Computed values

We ran r2SCAN meta-GGA on KPtGa6 (P4/mmm) and found that its formation energy is -0.36 eV/atom. When Hf9Pd4Pt (P4/mmm) is calculated with r2SCAN meta-GGA, the formation energy is -0.58 eV/atom. When Mo2Sb2O11 (P-1) is calculated with r2SCAN meta-GGA, the formation energy is -1.74 eV/atom. We ran r2SCAN+rVV10 on ordered CdSe0.5S0.5 (P213) and found that its formation energy is -0.68 eV/atom. We ran r2SCAN meta-GGA on Ga2SbAsSe2 (P3m1) and found that its formation energy is -0.45 eV/atom. We ran r2SCAN+rVV10 on Cd2Zn2PSe2I (Pc) and found that its formation energy is -0.57 eV/atom. When BaTh2W6Si6C3 (P4/mmm) is calculated with r2SCAN meta-GGA, the formation energy is -0.23 eV/atom. When Ge15P8Te3Br (Pm-3n) is calculated with r2SCAN+rVV10, the formation energy is -0.03 eV/atom. When AgInSi2O6 (C2/c) is calculated with r2SCAN meta-GGA, the formation energy is -2.29 eV/atom. We ran r2SCAN meta-GGA on CsGaTe2 (I4/mcm) and found that its formation energy is -0.86 eV/atom. We ran r2SCAN+rVV10 on Ag2MgSn2Cl8 (P-1) and found that its formation energy is -1.25 eV/atom. We ran r2SCAN meta-GGA on ZnBeSe2 (Pca21) and found that its formation energy is -0.88 eV/atom.